First-principles data

When Mg2LaMn9 [P63/mmc, hexagonal] is calculated with PBE, the lattice constant a is 5.147 Å and the lattice constant c is 15.84 Å. Experiment gives unstrained BaFBr (P4/nmm) a density of 4.96 g/cm³ (291 K). Experiment gives unstrained BaFBr (PbFCl type, P4/nmm) a = 4.503, c = 7.435 Å. We ran PBEsol on PbFCl-type BaFBr (-1.2% axial strain in the [110] direction) and found that its lattice constant a is 4.429 Å, its lattice constant c is 7.436 Å, its density is 5.378 g/cm³, its mean distance to the nearest neighbour is 2.869 Å, its shortest distance from F to its first shell of neighbours is 2.637 Å and its longest distance from F to its first shell of neighbours is 2.637 Å. We ran PBE+D3(BJ) on LiTi3S6 [P-3m1, trigonal] ((0001) biaxial strain, ε = +1%) and found that its lattice constant a is 3.400 Å, its lattice constant c is 17.08 Å, its density is 3.330 g/cm³, its mean distance to the nearest neighbour is 2.431 Å, its shortest distance from Li to its first shell of neighbours is 2.506 Å and its longest distance from Li to its first shell of neighbours is 2.506 Å. When Li2In [Cmcm] is calculated with PBE, the lattice constant a is 4.732 Å, the lattice constant b is 10.08 Å, the lattice constant c is 4.724 Å, the density is 3.793 g/cm³ and the mean distance to the nearest neighbour is 2.829 Å. We ran PBE on BaCaV2O6 [P4/mmm, tetragonal] (without spin polarization) and found that its lattice constant a is 3.889 Å, its lattice constant c is 7.758 Å, its density is 5.309 g/cm³ and its mean distance to the nearest neighbour is 2.079 Å. We ran PBEsol on Ce3ZrO8 [C2/m, monoclinic] ((100) biaxial strain, ε = +0.75%) and found that its lattice constant a is 12.32 Å, its lattice constant b is 3.801 Å, its lattice constant c is 6.561 Å, its density is 7.021 g/cm³, its mean distance to the nearest neighbour is 2.248 Å and its shortest distance from O to its first shell of neighbours is 2.201 Å. We ran PBE on Si2CGe [P63mc, hexagonal] and found that its lattice constant a is 3.481 Å, its lattice constant c is 11.91 Å, its density is 3.741 g/cm³ and its mean distance to the nearest neighbour is 2.056 Å. We ran PBEsol on BaSrSi4 [I-4m2] (-0.75% biaxial strain in the (001) plane) and found that its lattice constant a is 4.463 Å, its lattice constant c is 13.96 Å, its density is 4.028 g/cm³, its mean distance to the nearest neighbour is 2.633 Å, its shortest distance from Si to its first shell of neighbours is 2.310 Å and its longest distance from Si to its first shell of neighbours is 2.510 Å.